| Compound | Space group | System | Method | avg. NN distance rNN [Å] | Mean bond length between the Ga site and its 4 nearest neighbours [Å] |
|---|---|---|---|---|---|
| tetragonal AuGaTe2 | I-42d | on the lattice of AuInTe2 | r2SCAN meta-GGA | 2.772 | 2.757 |